Within PBEsol, the (110) zinc blende magnesium selenide surface (film thickness 12.6 Å) is found to have a calculated electronic band gap of 2.70 eV. Measurements on bulk MgSe (zinc blende, F-43m) find a band gap of 4.05 eV (300 K).
Within r²SCAN, pyrite-type gold diantimonide is found to have a mean density of states in a window of roughly ±0.4 eV centred on E_F of 0.394 states/eV per atom.
Within PET-OMat-S (machine-learned potential), LiMgCo12P8 [P-6m2] is found to have an E_f of -0.66 eV/atom.
Within r²SCAN, CdHgSeTe [P3m1, no. 156] is found to have a lattice parameter a of 4.505 Å, a c-axis length of 7.362 Å, a theoretical density of 6.668 g/cc, a mean NN distance of 2.710 Å and a minimum interatomic distance of 2.654 Å.